Simulation summary

Compound & Space group & Theory & Cl-site bond distance averaged over the first neighbor shell [Å] \\
\hline
C$_{4}$H$_{3}$ClN$_{2}$ & P2$_{1}$/c & rVV10 & 1.740 \\
RbAsCl4 & C2 & PBEsol & 2.339 \\
BaTeCl6 & C2 & PBEsol & 2.550 \\
hexachlorobenzene (C$_{6}$Cl$_{6}$) & - & HSE06+D3 & 1.698 \\
SnIn$_{2}$Cl$_{4}$ & C2/m & PBEsol & 3.048 \\
AuTlCl4 & C2/m & r2SCAN+rVV10 & 2.299 \\